Calculated properties

Task: estimate the r²SCAN+rVV10 result for atomic H adsorbed on fluorinated α-Al2O3(0001), with 5.1 terminal F and 5.1 bridging F per nm² (adsorbate loading of 0.73 per nm²) (remark: not checked against measurements).
Answer: Ead (negative values indicate attraction to the surface) -0.14 eV and adsorption energy using one-half the total energy of free H2 as the zero 2.20 eV